Simulation summary

- solid W(C5H5)(allyl)(CO)2, molecular crystal, space group P21/c, 8 formula units per primitive cell, hypothetical packing copied from the Cr analogue, an ordered model of a disordered crystal: rev-vdW-DF2 mean distance between bonded tungsten and carbon atoms 2.256 Å, shortest non-bonded O...H distance between molecules 2.26 Å, shortest non-bonded C...H distance between molecules 2.54 Å, closest intermolecular C···C contact 3.15 Å, shortest non-bonded W...C distance between molecules 4.34 Å